First-principles data

non-crystalline HfO2 with 6.7 surface OH groups per square nanometer, reaction O-H* + Hf(OtBu)4 → O-Hf(OtBu)3* + tBuOH (Hf(OtBu)4 = tetrakis(tert-butoxo)hafnium) at a full inhibitor layer of bis(dimethylamino)dimethylsilane (bound by SiMe2(NMe2)2 + H* → SiC4H12N* + C2H7N; 1.7 per nm²), 1.19 nm² cell; rev-vdW-DF2//r2SCAN+rVV10 (remark: not checked against measurements; a surface atom is drawn up, over an unknown barrier; one patch of a glass that a learned potential made); E(adsorbed products) − E(separated reactants) 0.47 eV; ΔE_rxn (separated reactants → separated products) 0.76 eV
AlN (0001) face with adsorbed fluorine (F/top-layer Al atomic ratio = 0.75), Cl atom (bonded to Al of the surface; accepting an H bond from F) of reacted HCl (split into Cl (on Al) and H (on F)), coverage 1.00 per nm²; r2SCAN on r2SCAN+rVV10 geometries (remark: the slab has an unscreened polarization field; other products may be lower); atoms-in-molecules (AIM) charge on Cl in the ground state -0.69 e; net Bader charge of the core-ionized chlorine atom, core-hole charge included 0.06 e; screening electrons gained by the adsorbate with the core hole (Bader count, which overstates charge transfer) 0.26
amorphous SiO2 surface carrying 4.1 × 10¹⁴ OH/cm², band of the O-H stretch of hydrogen-bonded OH bonded to Si (the 2nd highest in wavenumber of 3 such; one mode per cell) at the reacting site after the step O-H* + SiMe3(NMe2) → O-SiMe2(NMe2)* + CH4, 1.5 nm² cell; DFT (PBEsol) (remark: not checked against measurements; one small patch, and a learned potential made the glass; the product may have lower forms); IR band intensity per simulation cell (electric field along the surface normal) 4.3 km/mol
gas-phase dissociation BCl2(OPh) → BCl2 + OPh; ωB97M-V//ωB97X-D3(BJ) (remark: not checked against measurements); bond dissociation energy at 0 K 5.00 eV
SiMe3(NHSiMe3) adsorbed on Si(100)-(2×1), with one OH and one H on each dimer, and every OH on the same side of the row, coverage 0.85 per nm², intact; r2SCAN+rVV10; deformation energy of the surface 0.09 eV; adsorbate strain energy (distortion/interaction analysis) 0.06 eV; adsorbate-surface interaction energy relative to the deformed fragments -0.99 eV; nonlocal dispersion contribution to the adsorption energy -0.44 eV
amorphous ternary oxide containing gallium and zinc in a mole ratio of 5 to 1, Zn atom (bonded to 4 O; 2.39 Å from the defect) at interstitial H (charge -1; as a hydroxyl; nearest metals Ga at 2.3 Å, Zn at 2.4 Å, Ga at 2.5 Å, Ga at 2.6 Å and Ga at 2.7 Å); LAK on r2SCAN geometries (remark: such values missed their lab check; a learned potential made the glass; metals trap two of the electrons, and in HSE06 such forms are almost never as stable as charge +1; includes a lasting rearrangement of the glass); C_Q (e²qQ/h) of ⁶⁷Zn 22.1 MHz
monoclinic Hf0.5Zr0.5O2, space group P21/c, with La on 6.25% and Ta on 6.25% of cation sites, clamped to the polar phase's (001) plane at 0% biaxial strain, in its own lowest orientation, one quasi-random Hf14Zr14La2Ta2O64 cell; r2SCAN+rVV10; calculated density 8.072 g cm⁻³; effective polar phonon wavenumber 332 cm-1
reaction Mo(CH2CHCH2)Cp(CO)2(g) + 18 N2O(g) → Mo(s) + 10 CO2(g) + 5 H2(g) + 18 N2(g); ωB97M(2) with measured sublimation enthalpies (remark: the same calculation in ωB97M-V missed its lab check); reaction enthalpy at 298 K -54.30 eV
amorphous Si3N4 surface terminated with 4.3 NH2 and 4.3 NH per nm², etch step (*N)3Si(NH2) + H2O(g) → (*N)2Si(NH2)(OH) + *NH (H2O breaking the Si-N back bond), at the Si that starts bonded to N at 1.73, N at 1.73, N at 1.79 and N at 1.79 Å, whose 1.79 Å bond breaks, 1.16 nm² cell; transition-state theory on HSE06-D3(BJ)//r2SCAN+rVV10 (remark: r2SCAN+rVV10 missed its lab check on barriers; its edge-sharing tetrahedra may be unusually reactive; one patch of a glass that a learned potential made; one site of one small amorphous model; the surface is metastable, as it has a lower form); log10 of the forward rate per vacant site (s⁻¹) from the gas at a reactant partial pressure of 1 Torr and 25 °C -3.7; log10 of the forward rate per vacant site (s⁻¹) from the gas at a reactant partial pressure of 1 Torr and 250 °C -1.6; log10 of the forward rate per vacant site (s⁻¹) from the gas at a reactant partial pressure of 1 Torr and 600 °C -0.4; log base 10 of the per-second reaction rate constant of the adsorbed species at 25 °C -3.2; log base 10 of the per-second reaction rate constant of the adsorbed species at 250 °C 3.3; log base 10 of the per-second reaction rate constant of the adsorbed species at 600 °C 6.8
single gas-phase pair of neutral Cl and Cr atoms, lowest electronic state found, positive if the Cr end is positive; scalar-relativistic r2SCAN; dipole moment μ at an interatomic distance of 0.5 Å 3.14 D; dipole moment μ at an interatomic distance of 0.6 Å 2.35 D; dipole moment μ at an interatomic distance of 0.7 Å 2.26 D; dipole moment μ at an interatomic distance of 0.8 Å 1.94 D; dipole moment μ at an interatomic distance of 0.9 Å 2.11 D; dipole moment μ at an interatomic distance of 1 Å 1.53 D
non-crystalline InGaZnO4 with 6.9 surface OH groups per square nanometer, reaction O-H* + Ru(tmm)(CO)3 → O-Ru(CO)3(tmm·H)* (Ru(tmm)(CO)3 = tricarbonyl(trimethylenemethane)ruthenium) at a full inhibitor layer of butanethiol (bound by BuSH + OH* → C4H9S* + H2O; 5.2 per nm²), less one molecule per cell,, 1.16 nm² cell; HSE06-D3(BJ)//r2SCAN+rVV10 (remark: not checked against measurements; a higher saddle may lie on the way; from a constrained structure, not a true saddle; one patch of a glass that a learned potential made; the slab has a lower form); transition-state energy referenced to the reactants at infinite separation 2.77 eV; activation energy E_a referenced to the adsorbed state 3.26 eV; change in transition-state energy on inhibition, inhibited minus uninhibited, most favourable site on each surface 2.43 eV
Pb on free-standing 1L h-BN with a V_B whose 3 under-coordinated rim atoms are replaced by O, where it lands; r2SCAN+rVV10 (remark: this method missed its lab check); absolute out-of-plane displacement from the sheet mid-plane 2.60 Å